Simulation summary

orthorhombic KH2I (space group Pmmn, No. 59)
functional: SevenNet-l3i5+D3(BJ) (machine-learned potential)
remark: doubtful: it relaxed to a cell whose proportions differ from the given one's by over 8%; without LO-TO splitting
maximum zone-center phonon frequency (no LO-TO splitting): 4210 1/cm

MgZnS2 (space group Pmn21)
functional: r2SCAN
lowest optical phonon frequency at Γ (imaginary shown as negative): 41.50 1/cm
orientation-averaged phonon thermal conductivity at room temperature: 10.21 W/(m K)
mean phonon thermal conductivity κph at room temperature, excluding phonon-isotope scattering: 10.50 W/(m K)

tetragonal intermetallic MgSc2Ga (space group P4/mmm, No. 123)
functional: PET-OMat-S (machine-learned potential)
remark: doubtful: it relaxed to a cell whose proportions differ from the given one's by over 8%
atomic volume: 20.6 A^3/atom

orthorhombic MgHg2SSe2 (space group Cmc21, No. 36)
functional: LDA
remark: doubtful: it includes the strain energy of another functional's geometry
heat of formation: -0.57 eV atom⁻¹

orthorhombic intermetallic NbMoAl (space group Imma, No. 74)
functional: HSE06
computed band-gap energy: 0.00 eV

tetragonal intermetallic MoAg8 (space group I4/mmm, No. 139)
functional: LDA
remark: doubtful: it includes the strain energy of another functional's geometry
heat of formation: 0.38 eV atom⁻¹

tetragonal K5AuO2Se (space group P4/mmm, No. 123)
functional: LDA
computed direct gap Eg,dir: 1.529 eV

tetragonal ordered TiPtAuIn0.5Al0.5 (space group P-4m2, No. 115)
functional: MACE-MPA-0 (machine-learned potential)
arithmetic mean of the Voigt and Reuss shear moduli: 23.64 GPa
Hill-averaged Young's modulus: 66.81 GPa
elastic tensor component C11: 179.3 GPa
elastic tensor component C12: 75.22 GPa
elastic tensor component C13: 127.2 GPa
elastic tensor component C33: 147.0 GPa